compound  symmetry  system  functional  remark  result
ZnAu  R-3m  2 + 2 superlattice  GGA-PBEsol  -  product of resistivity and electron mean free path along the c direction 12.44 10⁻¹⁶ Ω m²
YLa  P-3m1, #164  -  GGA-PBEsol  -  product of resistivity and electron mean free path along the c direction 9.658 10⁻¹⁶ Ω m²; Poisson's ratio (Voigt–Reuss–Hill average) 0.287; longitudinal sound speed in the polycrystalline material 3.109 km/s; aggregate shear-wave velocity VS 1.698 km/s; elastic Debye temperature θD 176.1 K
BeCu2  I4/mmm, #139  -  SCAN+rVV10  -  product of resistivity and electron mean free path along the c direction 8.490 10⁻¹⁶ Ω m²
LiNiP  P4/nmm  on the lattice of RhNiP  GGA-PBEsol  -  product of resistivity and electron mean free path along the c direction 10.47 10⁻¹⁶ Ω m²
ZrO  P-62m, #189  keeping the TiO lattice  r²SCAN  -  product of resistivity and electron mean free path along the c direction 75.00 10⁻¹⁶ Ω m²
Mg2RhAl3  R-3m, #166  -  r²SCAN  -  product of resistivity and electron mean free path along the c direction 15.22 10⁻¹⁶ Ω m²
Ba2SrSc  P4mm, #99  -  GGA-PBEsol  doubtful: two programs disagree under PBEsol  product of resistivity and electron mean free path along the c direction 27.99 10⁻¹⁶ Ω m²
CdCuZn2  P4/mmm, #123  -  r²SCAN  -  product of resistivity and electron mean free path along the c direction 12.54 10⁻¹⁶ Ω m²
Ag5Cu  P-3m1, #164  -  r²SCAN  -  product of resistivity and electron mean free path along the c direction 8.857 10⁻¹⁶ Ω m²
Sc2PtAg  P4/mmm, #123  -  GGA-PBEsol  -  product of resistivity and electron mean free path along the c direction 8.696 10⁻¹⁶ Ω m²
HfTa3P2  I4mm  -  GGA-PBEsol  -  product of resistivity and electron mean free path along the c direction 12.40 10⁻¹⁶ Ω m²
La2Ir3Ga  R-3m  -  r²SCAN  -  product of resistivity and electron mean free path along the c direction 23.33 10⁻¹⁶ Ω m²
Ta2VC2  R-3m, #166  -  GGA-PBEsol  -  product of resistivity and electron mean free path along the c direction 10.47 10⁻¹⁶ Ω m²
Hf2TiC2  R-3m, #166  -  r²SCAN  -  product of resistivity and electron mean free path along the c direction 24.47 10⁻¹⁶ Ω m²
Hf2NbC3  P-3m1, #164  -  r²SCAN  -  product of resistivity and electron mean free path along the c direction 14.92 10⁻¹⁶ Ω m²
Sr2Ir2GaSn  P4mm, #99  -  r²SCAN  -  product of resistivity and electron mean free path along the c direction 28.53 10⁻¹⁶ Ω m²